Calculated properties

At the r2SCAN meta-GGA level, tetragonal La2Ni4IrSn3 (P-4m2, tetragonal) shows an average Bader volume of La of 21.7 Å^3, an average Bader volume of Ni of 15.7 Å^3, an average Bader volume of Ir of 23.0 Å^3 and an average Bader volume of Sn of 21.8 Å^3. At the r2SCAN meta-GGA level, Ru-99 Moessbauer spectrometry of orthorhombic Sr2RuIrIn4 (Amm2, orthorhombic) shows a chemical isomer shift of Ru relative to ruthenium metal of -0.42 mm/s, a signed quadrupole coupling constant (QCC) of Ru of -0.40 mm/s, an EFG V_zz (Ru) of -5.20 ×10²¹ V/m² and a η_Q(Ru) of 0.14.